DFT results

According to DFT (PBEsol), LiAgPdH2 [Cmcm] (remark: doubtful: it includes the strain energy of another functional's geometry) has an energy of mixing from Li2PdH2 and Ag2PdH2 in the I4/mmm structure of -19.29 meV/atom.